{"compound": "Se2S", "space_group": "C2", "method": "rev-vdW-DF2", "net magnetization [μ_B/atom]": 0.00}
{"compound": "Cl5 Cs1 Li3 Na1", "space_group": "Pm", "method": "PBEsol", "E_form [eV per atom]": -1.88}
{"compound": "YCuAl3", "space_group": "I4mm", "method": "r2SCAN", "cell volume per atom [Å³/atom]": 18.0}
{"compound": "LiZrON", "space_group": "P4/mmm", "method": "r2SCAN", "E_form [eV per atom]": -2.29}
{"compound": "F6 Ga1 Hg1 Li1", "space_group": "P-31c", "method": "r2SCAN", "E_form [eV per atom]": -2.55}
{"compound": "Au4 Ca3", "space_group": "R-3", "method": "r2SCAN", "photon-energy span of the hyperbolic band [eV]": 0.00, "C*": 1, "lightness L*": 80, "CIELAB a*": 1, "b*": 0.00, "minimum ħω_p over polarizations [eV]": 3.48}
{"compound": "NaCuF4", "space_group": "I4/mcm", "method": "r2SCAN", "static relative permittivity": 5.0}
{"compound": "NaPaKr2Cl6", "space_group": "P312", "method": "DD-r2SCANH with spin-orbit coupling", "lowest direct band-to-band transition energy minus band gap in DD-r2SCANH [eV]": 0.00}
{"compound": "Ca1 Na1 P1", "space_group": "P-62m", "method": "r2SCAN+rVV10", "E_form [eV per atom]": -0.88}
{"compound": "Ge1 Rb2 S3", "space_group": "C2/m", "method": "r2SCAN", "density ρ [g/cm^3]": 3.03, "energy above the convex hull of competing phases [meV atom⁻¹]": -29, "cohesive energy (E_coh) [eV per atom]": 3.49}
{"compound": "Th2C", "space_group": "Fd-3m", "method": "r2SCAN", "flat-surface solar absorptance [%]": 40, "−Re(ε)/Im(ε) at a wavelength of 633 nm": 0.26, "reflectance at 633 nm [%]": 59, "T_vis (daylight, 10 nm thick film) [%]": 28, "polarization-dependent reflectance difference (633 nm) [points]": 0, "second-largest principal plasma energy ħω_p as a fraction of the largest": 1}
{"compound": "F1 Na5 O16 Si4 Y4", "space_group": "I-4", "method": "HSE06", "calculated band-gap energy [eV]": 6.69}
{"compound": "C2 Mo1 Ti1", "space_group": "R3m", "method": "r2SCAN", "cell volume per atom [Å³/atom]": 10.3}
{"compound": "Ca1 Ni1 Sb1", "space_group": "F-43m", "method": "r2SCAN+rVV10", "net magnetization [μ_B/atom]": 0.00}
{"compound": "Ac1 Au1 Bi2", "space_group": "I4/mmm", "method": "r2SCAN+rVV10", "calculated band-gap energy [eV]": 0.00}
{"compound": "As1 Ga1 Si2", "space_group": "R3m", "method": "HSE06", "calculated smallest direct gap [eV]": 1.63}